Simulation summary

## Ba4Hf3O12Ti [Amm2]
r²SCAN results
rms displacement at 298 K (Ba, a): 0.077 Å
rms displacement at 298 K (Ba, b): 0.079 Å
rms displacement at 298 K (Ba, c): 0.079 Å
rms displacement at 298 K (Hf, a): 0.054 Å
rms displacement at 298 K (Hf, b): 0.051 Å
rms displacement at 298 K (Hf, c): 0.052 Å